First-principles data

When a two-dimensional (2D) nanosheet of PtSn2S4Se2 (in-plane εxx = εyy = -1.6%) is calculated with DFT (PBE), the lowest optical phonon at the zone centre (negative if imaginary) is 52.65 cm⁻¹.